DFT results

Formula, Case, Functional, Remark, ⁴⁷Ti QCC [MHz]
rutile TiO2, "Mn atom occupying a Ti lattice site, charge -2, spin 5/2, about D2h symmetry, nucleus: Ti with 6 O at 1.87 to 1.99 Å, 3.56 Å from the atom with the most spin, mean of 4 alike", r2SCAN on HSE06 geometries, not checked against measurements, -26.1